Simulation summary

harmonic transition-state theory on r2SCAN+rVV10//rev-vdW-DF2 predicts that the surface reaction AlH3Cl* + RuCl3* ⟶ RuHCl3* + AlH2Cl* on the Al-terminated RuAl(100) slab (remark: the same calculation in rev-vdW-DF2 missed its lab check on barriers; a bond is so stretched that an adsorbate may be little more than its pieces; the barrier may be far too high, as the path may not begin at the reactant's lowest pose; no saddle was found on the path) has a log10 of the forward rate constant in s⁻¹ at 200 °C, per site at unit coverages of 4.6, a log10 of the forward rate constant in s⁻¹ at 300 °C, per site at unit coverages of 6.3 and a log10 of the forward rate constant in s⁻¹ at 400 °C, per site at unit coverages of 7.5.
PBEsol gives Si on Ni's site in Ni in Fm-3m (remark: the same calculation in RPBE missed its lab check) a principal value of the isotropic elastic dipole tensor, P (positive = expansive) of -0.3 eV.
rev-vdW-DF2 gives an ordered monolayer of the phosphonic acid C6H7O3P (R-PO(OH)2 → RPO3H* + ½ H2, R = phenyl) on unmodified copper (100) (4.51 molecules/nm², 2 per cell) (remark: this kind of calculation missed its lab check) a film thickness from the topmost atom of the uncoated substrate to the topmost atom of the monolayer, ignoring hydrogen of 7.2 Å.
RPBE predicts that the chromium–vacancy pair moving on the titanium sublattice in C54-titanium disilicide (path: the lowest for long-range travel along one line) (remark: a rival form or path lies close; not checked against measurements) has a ΔVm (> 0 if the migration barrier rises under compression) of 9.8 Å³, a dE_m/dε for in-plane biaxial strain, (001) plane (ε > 0 in tension) of -129 meV/% and a slope of the hopping barrier versus tensile strain for uniaxial loading along [100] of -53 meV/%.
PBEsol on HSE06 geometries gives the N_i defect in beta-gallium(III) oxide in No. 12 (charge +2, spin 1/2, about C1 symmetry, nucleus: O with 1 N at 1.30 Å and 2 Ga at 1.99 to 2.17 Å, 1.3 Å from the atom with the most spin) a ¹⁷O A_iso of -5.97 MHz, a ¹⁷O anisotropic HFCC A_aniso (A∥ = A_iso + 2A_aniso) of -26.5 MHz, a ¹⁷O quadrupole coupling constant of -11.1 MHz and a Voronoi spin population of the atom of 0.149 electrons.
r2SCAN+rVV10 predicts that the (101) surface of rutile (P42/mnm) TiO2 (with water at a chemical potential of -1.5 eV from a free molecule's energy at 0 K, lowest termination found) (remark: this method missed its lab check) has a surface energy of 1.44 J/m².
binary-encounter-Bethe (BEB) theory on Hartree-Fock orbitals with an ωB97M-V threshold gives gaseous SbOCl3 (name: trichlorooxoantimony) (remark: not checked against measurements) a maximum of the total ionization cross section σ_ion(E) for electron collisions of 13.4 Å² and a peak position of the electron-impact ionization cross section of 76 eV.
r2SCAN+rVV10 predicts that La-substituted polar orthorhombic Hf0.5Zr0.5O2 with La on 6.25% of cation sites and 1.56% of the O sites vacant to compensate it (zero stress, single Hf15Zr15La2O63 SQS, homogeneous polarization switching via Pbcm, O ions crossing the cation planes) (remark: this method missed its lab check; real films switch at far lower fields) has an intrinsic Ec from the steepest slope of the path (forward) of 16.5 MV/cm and an intrinsic coercive field for backward switching, from the steepest slope of the energy path of 15.7 MV/cm.